DFT results

| crystal | system | theory | remark | initial-state O 1s core-level binding energy shift relative to the O average in the defect-free film [eV] | ΔEB(O 1s, initial state) with respect to the same site in the defect-free cell [eV] |
|---|---|---|---|---|---|
| amorphous InGaZnO4 | O atom (bonded to 1 In, 1 Ga and 1 Zn; 3.01 Å from the defect) at an O vacancy holding one H (charge -1; as H on metal; the missing O was bonded to 2 In and 1 Ga; nearest metals In at 1.9 Å, In at 2.5 Å, Ga at 3.1 Å, Ga at 3.7 Å and Ga at 3.8 Å) | r2SCAN meta-GGA | not checked against measurements; a learned potential made the glass; it may ionize in a larger cell; metals trap two of the electrons, and in HSE06 such forms are almost never as stable as charge +1; without the cell's charged background, about 0.2 eV higher per unit of positive charge; with the core hole its sign may differ | -0.46 | 0.08 |